First-principles data

Hf2RhAu3 intermetallic in P4mm, uniaxially strained by -1% along [110] by DFT-LDA -> average DOS within approximately ±0.2 eV of the Fermi level 0.469 states/eV per atom, E(ε) − E(0) 1.599 meV per atom, axial stress under uniaxial loading (tensile positive) -2.936 GPa
silver zinc vanadium telluride Ag2ZnVTe4 in I-4 by GGA-PBEsol -> average DOS within approximately ±0.2 eV of the Fermi level 0.347 states/eV per atom, spin polarization around the Fermi energy 99.91 %, highest spin moment of any atom 1.222 μB
PbGe2Si2 in R3m, fixed SnGe2Si2 cell by DFT-LDA -> average DOS within approximately ±0.2 eV of the Fermi level 0.081 states/eV per atom
LaRh2Zn3 intermetallic in P6/mmm, uniaxially strained by +2% along [1-100] by r²SCAN -> average DOS within approximately ±0.2 eV of the Fermi level 0.471 states/eV per atom, E(ε) − E(0) 1.513 meV per atom, axial stress under uniaxial loading (tensile positive) 1.460 GPa
zinc blende cobalt mononitride, at a pressure of 6 GPa by r²SCAN -> average DOS within approximately ±0.2 eV of the Fermi level 0.701 states/eV per atom, ⟨vF⟩ 5.056 10⁵ m/s
Co4CuAgAl2 intermetallic in Cmmm, under biaxial strain of +3% in the (001) plane by PBEsol+SOC -> average DOS within approximately ±0.2 eV of the Fermi level 1.470 states/eV per atom, highest spin moment of any atom 1.198 μB, max. abs. orbital moment on a single atom 0.109 μB
Ca2AgY in P4mm by HSE -> average DOS within approximately ±0.2 eV of the Fermi level 0.956 states/eV per atom, ⟨vF⟩ 3.005 10⁵ m/s
CdSnSTe in Pmm2, fixed CdHgSTe cell by r²SCAN -> average DOS within approximately ±0.2 eV of the Fermi level 0.112 states/eV per atom